Calculated properties

N2 adsorbed on Mo(111) by detailed balance with unit sticking on rev-vdW-DF2 (remark: this method missed its lab check on binding energies) → log10 k_des(200 °C) in s⁻¹ 1.6, log10 k_des(300 °C) in s⁻¹ 4.1, log10 k_des(400 °C) in s⁻¹ 5.9